Calculated properties

Calculations on La₂WO₆ (I-42m, tetragonal) (+1% biaxial strain in the (001) plane) with PBEsol yield a lattice strain perpendicular to the (001) planes of -1.086 %.